Li2FeS2O8 (space group No. 5) was studied in r2SCAN, where its calculated density equals 3.04 g cm⁻³ and its energy of cohesion equals 4.52 eV/atom.

Within r2SCAN, Rh2As (space group Fm-3m) is found to have a calculated density of 10.11 g cm⁻³, an energy of cohesion of 5.11 eV/atom and a Fermi-level density of states of 0.341 per eV per atom.